Computed values

FeNi (101) contact on As2Se3 (010) | r2SCAN+rVV10 with HSE06 band edges (remark: this method failed a lab check: a barrier's change between two metals on one substrate) | electron barrier 1.45 eV | hole barrier 0.51 eV
film of Zr3Ir on AlN (10-10) | r2SCAN with HSE06 band edges (remark: this method failed its lab check) | electron barrier 2.29 eV | hole barrier 3.31 eV
film of YRh5 on H-terminated diamond (111) | r2SCAN with HSE06 band edges (remark: this method failed its lab check) | electron barrier 3.32 eV | hole barrier 1.97 eV
tetragonal MoO2 (100) contact on TeO3 (01-12) | r2SCAN+rVV10 with HSE06 band edges (remark: this method failed a lab check: a barrier's change between two metals on one substrate) | electron barrier 1.05 eV | hole barrier 2.09 eV
film of Ta3B4 on ZnO (10-10) | r2SCAN with HSE06 band edges (remark: this method failed its lab check) | electron barrier 0.09 eV | hole barrier 2.41 eV
film of IrSi on InP (110) | r2SCAN with HSE06 band edges (remark: this method failed a lab check: a barrier's change between two contacts on one III–V crystal; this method failed a lab check: a barrier's change between two nitrides or other such compounds on Si or Ge) | electron barrier 0.32 eV | hole barrier 1.01 eV
interface between a-In2Ti2O7 and Ge7Sn | r2SCAN with hybrid band edges (remark: a learned potential made the glass; this method failed its lab check) | electron barrier 0.97 eV | hole barrier 3.413 eV
film of Nb4N5 on 3C-SiC (100) | r2SCAN with HSE06 band edges (remark: this method failed its lab check) | electron barrier 1.03 eV | hole barrier 1.20 eV
film of YRh on 3C-SiC (110) | r2SCAN with HSE06 band edges (remark: this method failed its lab check) | electron barrier 0.66 eV | hole barrier 1.56 eV
film of Ti3SiC2 on SiGe (110) | r2SCAN with HSE06 band edges (remark: this method failed its lab check) | electron barrier 0.61 eV | hole barrier 0.42 eV
film of Cd on SiGe (100) | r2SCAN with HSE06 band edges (remark: this method failed a lab check: a barrier's change between two contacts on one III–V crystal; this method failed a lab check: a barrier's change between two nitrides or other such compounds on Si or Ge) | electron barrier 0.93 eV | hole barrier 0.11 eV
film of ZrBi on AlN (0001) | r2SCAN with HSE06 band edges (remark: this method failed its lab check) | electron barrier 2.15 eV | hole barrier 3.46 eV
PdCu3 (100) contact on ZnSe (100) | r2SCAN+rVV10 with HSE06 band edges (remark: this method failed a lab check: a barrier's change between two metals on one substrate) | electron barrier 1.41 eV | hole barrier 0.93 eV
film of PdSi on Si (100), with interfacial Ba | r2SCAN with HSE06 band edges (remark: this method failed its lab check) | electron barrier 0.43 eV | hole barrier 0.69 eV
Ag (111)/ML MoTe2 | r2SCAN+rVV10 with HSE06 band edges (remark: this method failed a lab check: a barrier's change between two contacts, against spectra) | electron barrier 0.431 eV | hole barrier 0.945 eV
film of Cu3Au (111) on fluorite-type CaF2 (110) | r2SCAN+rVV10 with HSE06 band edges | electron barrier 4.42 eV
TiN(001)/Si(001) interface with Te substituted for Si, 1.35×10¹⁴ atoms/cm² | r2SCAN (remark: a lone dopant may differ; an idealized interface; this method failed its lab check) | electron barrier 0.59 eV | hole barrier 0.19 eV
film of Bi (0001) on HfO2 (−111) (baddeleyite type) | r2SCAN+rVV10 with HSE06 band edges | electron barrier 2.03 eV
Ir(111) on BaF2(111) (fluorite structure) | r2SCAN+rVV10 with HSE06 band edges | electron barrier 4.28 eV
YbIn (110) contact on ZnGa2Se4 (100) | r2SCAN+rVV10 with HSE06 band edges (remark: this method failed a lab check: a barrier's change between two metals on one substrate) | electron barrier 0.78 eV | hole barrier 1.64 eV
film of Sc (0001) on fluorite-type CaF2 (110) | r2SCAN+rVV10 with HSE06 band edges | electron barrier 2.00 eV
film of TiSi on Ge (100) | r2SCAN with HSE06 band edges | electron barrier 0.50 eV | hole barrier 0.15 eV
Pd7Se4 (110) contact on rhombohedral MoS2 (0001) | r2SCAN+rVV10 with HSE06 band edges (remark: this method failed a lab check: a barrier's change between two metals on one substrate) | electron barrier 0.65 eV | hole barrier 0.77 eV
film of Ta2B on Ge (110) | r2SCAN with HSE06 band edges (remark: this method failed its lab check) | electron barrier 0.49 eV | hole barrier 0.16 eV